Computed values

With r2SCAN+rVV10, we obtain for HNMe2 adsorbed on aminated monoclinic HfO2(001), with 3.8 bridging NH2 and 3.8 bridging OH per nm² (adsorbed as the whole molecule, 0.95 per square nanometre) (remark: the surface is metastable, as it has a lower form) a shortest N-Hf bond length between adsorbate and surface of 2.64 Å, a minimum H-bond length, adsorbate N-H···O (H···acceptor distance) of 1.94 Å, a largest change in C-N bond length on adsorption of 0.018 Å and a largest change in N-H bond length on adsorption of 0.013 Å.